Calculated properties

According to r²SCAN, ScAgTe2 in P-42_1m has a minimum optical phonon frequency ω_min at the Γ point (imaginary modes negative) of 41.58 cm-1. At the r²SCAN level, Cd3Zn3Se2Te4 in Cm shows a ΔHf of -0.60 eV per atom. According to LDA, CdRh2In in Fm-3m has a DOS within ~0.2 eV of EF of 0.348 states/eV per atom and a mean carrier speed at the Fermi energy of 6.117 10⁵ m/s. At the PBEsol level, Mg3RhGa2 in Immm (+2% uniaxial strain along [100], other dimensions held) shows a minimum optical phonon frequency ω_min at the Γ point (imaginary modes negative) of 78.34 cm-1.